Simulation summary

With PBEsol, we obtain for HfNi2Si2 [I4/mmm] a volumetric mass density of 8.83 g/cc and a Fermi-level density of states of 0.49 per eV per atom.
Calculations on CsCeO2F [No. 123] with r²SCAN+rVV10 yield a volumetric mass density of 5.85 g/cc, a ΔE vs. competing phases of 142 meV per atom and an E_coh of 5.63 eV per atom.
With r²SCAN+rVV10, we obtain for CoSn17Se35Br [Cm] a volumetric mass density of 5.80 g/cc, a ΔE vs. competing phases of 8 meV per atom and an E_coh of 3.40 eV per atom.
Calculations on GeTe [No. 31] with r²SCAN+D4 yield a volumetric mass density of 5.93 g/cc and a ΔE vs. competing phases of 26 meV per atom. As measured, GeTe (R3m) has a density of 6.19 g/cm³ (298 K).
With r2SCAN, we obtain for TiPtAl [No. 194] a volumetric mass density of 9.75 g/cc, a ΔE vs. competing phases of 9 meV per atom, an E_coh of 5.64 eV per atom and a Fermi-level density of states of 0.48 per eV per atom.
With PBEsol, we obtain for AgBe71 [No. 189] a volumetric mass density of 2.15 g/cc and a Fermi-level density of states of 0.08 per eV per atom.
Calculations on KSi3P3 [Cmc21] (no spin) with r²SCAN+rVV10 yield a volumetric mass density of 2.18 g/cc and an E_coh of 4.07 eV per atom.
Calculations on LiMg2InO4 [No. 65] with r2SCAN yield a volumetric mass density of 4.85 g/cc and an E_coh of 4.76 eV per atom.
Calculations on alpha-CsCl with r²SCAN+rVV10 yield a volumetric mass density of 4.10 g/cc, a ΔE vs. competing phases of -361 meV per atom and an E_coh of 3.39 eV per atom. Experiment gives it a density of 3.99 g/cm³ (CsCl structure, 295 K) and a cohesive energy of 153.1 kcal/mol.
With r2SCAN, we obtain for alpha-NbPt3 a volumetric mass density of 18.00 g/cc, a ΔE vs. competing phases of -77 meV per atom, an E_coh of 6.59 eV per atom and a Fermi-level density of states of 0.56 per eV per atom.
With r2SCAN, we obtain for BaPt2As2 [No. 123] a volumetric mass density of 10.21 g/cc, a ΔE vs. competing phases of 139 meV per atom, an E_coh of 4.60 eV per atom and a Fermi-level density of states of 0.70 per eV per atom.
Calculations on ZrRe47 [P-62m] with r2SCAN yield a volumetric mass density of 20.59 g/cc, a ΔE vs. competing phases of 51 meV per atom and a Fermi-level density of states of 0.78 per eV per atom.